Computed values

DD-r2SCAN run on gallium monoarsenide, v_As–C_As complex, M_tot = 1 μ_B at q = -1, M_tot = 0 μ_B at q = -2 (remark: one charge is never the lowest (negative U); the pair isn't bound at some charges; one vibration describes it poorly; such values missed their lab check) finished: Huang Rhys factor (charge -1, from the geometry of charge -2) = 64, effective phonon energy (charge -1, along the -1/-2 configuration coordinate) = 11 meV, Huang Rhys factor (charge -2, from the geometry of charge -1) = 34, effective phonon energy (charge -2, along the -1/-2 configuration coordinate) = 12 meV
hybrid DFT (HSE06) run on α-quartz silicon(IV) oxide, Sn_Si–S_O complex, total magnetic moment 0 μB for q = +2 and 1 μB for q = +1, metastable configuration at q = +1 (remark: it has rearranged away from the named sites; one charge is never the lowest (negative U); one vibration describes it poorly; such values missed their lab check) finished: Huang Rhys factor (charge +2, from the geometry of charge +1) = 64, effective phonon energy (charge +2, along the +2/+1 configuration coordinate) = 21 meV, Huang Rhys factor (charge +1, from the geometry of charge +2) = 110, effective phonon energy (charge +1, along the +2/+1 configuration coordinate) = 15 meV, emission width at 0 K (electron capture at charge +2) = 0.58 eV
DFT (r2SCAN) run on beta-Ga2O3 in C2/m, S on O's site next to a vacancy of Ga, on the Ga site with 4 O neighbours at a mean 1.84 Å and the O site with 3 Ga neighbours at a mean 1.87 Å, net spin 0 μB at charge +3 and 1 μB at charge +2 (remark: it has rearranged away from the named sites; the same atoms are lower as another defect; one charge is never the lowest (negative U); one vibration describes it poorly; from an extrapolated curve; such values missed their lab check) finished: Huang Rhys factor (charge +2, from the geometry of charge +3) = 74
HISS run on indium gallium zinc oxide in P2/m, monoclinic, Sn_In–N_O complex, cation-ordered model, In site with 6 nearest-neighbour O averaging 2.19 Å, O site with 1 Ga and 3 In nearest neighbours averaging 2.15 Å, net spin moment 1 μB for charge +3 and 2 μB for charge +2, metastable structure for charge +2 (remark: it has rearranged away from the named sites; one charge is never the lowest (negative U); the pair isn't bound at some charges; one vibration describes it poorly; such values missed their lab check) finished: Huang Rhys factor (charge +3, from the geometry of charge +2) = 64, effective phonon energy (charge +3, along the +3/+2 configuration coordinate) = 22 meV, effective phonon energy (charge +2, along the +3/+2 configuration coordinate) = 19 meV, emission width at 0 K (hole capture at charge +2) = 0.43 eV
DD-r2SCAN run on germanium, F_i–S_Ge complex, M_tot = 1 μ_B at q = 0, M_tot = 0 μ_B at q = -1 (remark: one charge is never the lowest (negative U); it has rearranged away from the named sites; one vibration describes it poorly; such values missed their lab check) finished: Huang Rhys factor (charge 0, from the geometry of charge -1) = 43, effective phonon energy (charge 0, along the 0/-1 configuration coordinate) = 10 meV, effective phonon energy (charge -1, along the 0/-1 configuration coordinate) = 15 meV, emission width at 0 K (hole capture at charge -1) = 0.11 eV
DD-r2SCAN run on β-trisilicon tetranitride in P63/m, hexagonal, v_N–P_Si complex, N site, CN = 3 (Si), d_avg = 1.74 Å, M = 0 μB (q = +2), 1 μB (q = +1) (remark: one charge is never the lowest (negative U); one vibration describes it poorly; such values missed their lab check) finished: Huang Rhys factor (charge +2, from the geometry of charge +1) = 39, effective phonon energy (charge +2, along the +2/+1 configuration coordinate) = 47 meV, Huang Rhys factor (charge +1, from the geometry of charge +2) = 27, effective phonon energy (charge +1, along the +2/+1 configuration coordinate) = 32 meV, emission width at 0 K (electron capture at charge +2) = 0.41 eV
HISS run on ordered Hf0.5Zr0.5O2 in Pc, monoclinic, H_i–C_O complex, O site, 1 Hf + 2 Zr neighbours at a mean 2.11 Å, net moment 0 μB at charge +1 and 1 μB at charge 0 (remark: a lower electronic state was found; one charge is never the lowest (negative U); one vibration describes it poorly; from an extrapolated curve; such values missed their lab check) finished: Huang Rhys factor (charge 0, from the geometry of charge +1) = 89
hybrid DFT (HSE06) run on tetragonal SrTiO3 in I4/mcm, vacancy of Ti, net spin 0 μB at charge -2 and 1 μB at charge -3, in a metastable form at charge -2 (remark: one charge is never the lowest (negative U); one vibration describes it poorly; depends on the cell's size; may include a distortion of the host itself; from an extrapolated curve; such values missed their lab check) finished: Huang Rhys factor (charge -2, from the geometry of charge -3) = 57, Huang Rhys factor (charge -3, from the geometry of charge -2) = 150
DFT (r2SCAN) run on α-quartz GeO2 in P3121, B on Ge's site, net spin 1 μB at charge 0 and 0 μB at charge -1 (remark: one vibration describes it poorly; such values missed their lab check) finished: Huang Rhys factor (charge 0, from the geometry of charge -1) = 19, effective phonon energy (charge 0, along the 0/-1 configuration coordinate) = 21 meV, Huang Rhys factor (charge -1, from the geometry of charge 0) = 38, effective phonon energy (charge -1, along the 0/-1 configuration coordinate) = 53 meV, emission width at 0 K (electron capture at charge 0) = 0.45 eV
HISS run on polar orthorhombic hafnium dioxide in Pca21, orthorhombic, N_O, O site, CN = 4 (Hf), d_avg = 2.18 Å, M = 0 μB (q = +7), 1 μB (q = +6) (remark: it has rearranged away from the named sites; a lower electronic state was found; one charge is never the lowest (negative U); an unsure charge correction; one vibration describes it poorly; a lower structure may be missing; such values missed their lab check) finished: Huang Rhys factor (charge +7, from the geometry of charge +6) = 54, effective phonon energy (charge +7, along the +7/+6 configuration coordinate) = 57 meV, Huang Rhys factor (charge +6, from the geometry of charge +7) = 160, effective phonon energy (charge +6, along the +7/+6 configuration coordinate) = 25 meV
hybrid DFT (HSE06) run on ZnTe in F-43m, Sb on Zn's site, net spin 1 μB at charge 0 and 0 μB at charge -1 (remark: one vibration describes it poorly; such values missed their lab check) finished: Huang Rhys factor (charge 0, from the geometry of charge -1) = 55, effective phonon energy (charge 0, along the 0/-1 configuration coordinate) = 13 meV, Huang Rhys factor (charge -1, from the geometry of charge 0) = 34, effective phonon energy (charge -1, along the 0/-1 configuration coordinate) = 12 meV, emission width at 0 K (electron capture at charge 0) = 0.08 eV, emission width at 0 K (hole capture at charge -1) = 0.11 eV
DD-r2SCAN run on A-type lanthanum(III) oxide, Co_La, total magnetic moment 3 μB for q = -1 and 2 μB for q = -2, metastable configuration at q = -1 (remark: it has rearranged away from the named sites; one vibration describes it poorly; such values missed their lab check) finished: Huang Rhys factor (charge -1, from the geometry of charge -2) = 51, effective phonon energy (charge -1, along the -1/-2 configuration coordinate) = 32 meV, effective phonon energy (charge -2, along the -1/-2 configuration coordinate) = 16 meV